Calculated properties

1. thermal (plasma-free) ALD of Mo on Mo(321), MoCl5 + H2O chemistry, doses: 10 Pa for 2 s then 100 Pa for 10 s, with 5 s purges: a mean-field microkinetic model on rev-vdW-DF2 (worse than guessing on published processes) (remark: this model missed its lab check; every site acts as a step edge in the model; saturation is unsure, as dense layers rebuild the surface; no growth of Mo, with solid MoO2 favoured; that may be false, as this functional puts deposition too far uphill) net Mo atom uptake per ALD cycle at 400 °C 0.00 atoms/nm²